Simulation summary

tetragonal P42/nmc HfO2 with Ca and W substituting 3.12% and 3.12% of the cations, respectively, no applied stress, one SQS realization with cell contents Hf30CaWO64; r2SCAN+rVV10; volume per cation site: 33.17 Å³
zinc and zirconium co-doped Al0.75Sc0.25N, hexagonal BN-like polymorph with planarity enforced, 4.17% and 4.17% of cation sites respectively, no applied stress, one SQS realization with cell contents Al32Sc12Zr2Zn2N48; r2SCAN+rVV10; volume per cation site: 21.78 Å³; lattice parameter ratio c/a: 1.258